DFT results

When Zr3N4 (space group I4132, no. 214) is calculated with r2SCAN meta-GGA, the crystallographic density D_x is 5.74 g/cm3, the E_compound − E_competing phases is 91 meV atom⁻¹ and the cohesive energy (E_coh) is 6.88 eV per atom. As measured, Zr3N4 (cubic (c-Zr3N4), I-43d) has a density of 7.15 g/cm³. We ran r²SCAN+rVV10 on CuAu-type InGaP2 and found that its crystallographic density D_x is 4.51 g/cm3, its E_compound − E_competing phases is 28 meV atom⁻¹ and its cohesive energy (E_coh) is 3.60 eV per atom.